Calculated properties

RbNa₂YI₆ (rubidium sodium yttrium iodide) (space group R3, rhombohedral); r²SCAN+rVV10; ΔH_f: -1.55 eV per atom
InGeSe (space group R3̄m, rhombohedral); hybrid DFT (HSE06); theoretical band-gap energy: 0.57 eV
CaBeAsF (space group P4/nmm, tetragonal); the RPA on formation and cohesion (on r²SCAN's orbitals); cohesive energy in the random-phase approximation: 4.11 eV per atom
Th₂SnN₂ (thorium tin nitride) (space group I4/mmm, tetragonal); DFT (r2SCAN); shear elastic modulus: 35 GPa; tensile modulus: 88 GPa
Be₂TeSe (space group P4̄m2, tetragonal), (1 1 2) surface; DFT (r2SCAN); valence band maximum below the vacuum level: 5.75 eV
YZr₅O₁₂ (yttrium zirconium oxide) (space group P1, triclinic); DFT (r2SCAN); shear elastic modulus: 83 GPa; tensile modulus: 218 GPa
K2B2S7 (space group C2/c); diffusion Monte Carlo on cohesion (with LDA's fixed nodes, against r²SCAN); diffusion Monte Carlo correction to the cohesive energy: -0.03 eV per atom
CoSn intermetallic (space group P2₁3, cubic); DFT (r2SCAN); magnetic moment per atom: 0.50 μB/atom